r2SCAN meta-GGA run on Zr3Ti3Sn2 (space group P-6m2), 1 + 1 superlattice finished: optical reflectivity at a wavelength of 589 nm = 55.38 %, refractive index n (λ = 589 nm) = 2.848, 589 nm extinction coefficient = 3.275, refractive index n (λ = 193 nm) = 1.692, 193 nm extinction coefficient = 2.572